First-principles data

At the r2SCAN meta-GGA level, orthorhombic AlGe₂Sc₃ in No. 71 shows a theoretical bandgap of 0.00 eV.

According to HSE06 hybrid DFT, hexagonal BrCs₃Mo₂O₇ in No. 194 has a theoretical bandgap of 4.18 eV.

According to r2SCAN+rVV10, cubic AsCl₃Sr₃ in No. 221 has a theoretical bandgap of 1.93 eV.

At the HSE06 hybrid DFT level, tetragonal AlAsOV in No. 129 shows a theoretical bandgap of 0.00 eV.

According to HSE06 hybrid DFT, hexagonal K₃Nb₃O₁₃Si₂ in No. 190 has a theoretical bandgap of 3.71 eV.

According to HSE06 hybrid DFT, monoclinic B₂Ba₂S₆Zn in No. 12 has a theoretical bandgap of 2.06 eV.

At the HSE06 hybrid DFT level, trigonal Cl₆CsRbU in No. 163 shows a theoretical bandgap of 3.32 eV.

According to HSE06 hybrid DFT, triclinic NaCmBr₄ in No. 2 has a theoretical bandgap of 4.82 eV.

At the HSE06 hybrid DFT level, Ce2BiSbTe2 in P-4m2 shows a theoretical bandgap of 0.00 eV.

At the r2SCAN meta-GGA level, orthorhombic O₈P₂W in No. 62 shows a theoretical bandgap of 2.47 eV.

At the r2SCAN meta-GGA level, tetragonal Co₂Ga₃Pd in No. 123 shows a theoretical bandgap of 0.00 eV.

At the HSE06 hybrid DFT level, Ag4BrCl2F in Pmn21 shows a theoretical bandgap of 2.07 eV.

According to HSE06 hybrid DFT, rhombohedral Cl₈Li₃Pu in No. 166 has a theoretical bandgap of 1.11 eV.

According to HSE06 hybrid DFT, monoclinic Br₆PuRb in No. 12 has a theoretical bandgap of 1.04 eV.

According to HSE06 hybrid DFT, LiCu3Ru2O6 in C2/m has a theoretical bandgap of 1.51 eV.

At the r2SCAN+rVV10 level, CaSbAs in Cmcm shows a theoretical bandgap of 0.00 eV.

At the HSE06 hybrid DFT level, monoclinic Se₆SnSr₅ in No. 12 shows a theoretical bandgap of 2.69 eV.

According to HSE06 hybrid DFT, monoclinic FeNb₂Se₁₀V in No. 6 has a theoretical bandgap of 0.00 eV.

At the r2SCAN meta-GGA level, tetragonal Mn₂Pt₉Ru in No. 123 shows a theoretical bandgap of 0.00 eV.

According to HSE06 hybrid DFT, tetragonal ordered Rb₀.₈K₀.₂F in No. 87 has a theoretical bandgap of 7.71 eV.

According to HSE06 hybrid DFT, RbBi2(SeO3)F5 in P21/c has a theoretical bandgap of 4.80 eV.

According to r2SCAN meta-GGA, monoclinic CuMg₆Pt₅ in No. 10 has a theoretical bandgap of 0.00 eV.

At the HSE06 hybrid DFT level, monoclinic As₂In₂Sr in No. 10 shows a theoretical bandgap of 0.88 eV.

According to HSE06 hybrid DFT, tetragonal Li₂NaNp₂O₇ in No. 139 has a theoretical bandgap of 0.00 eV.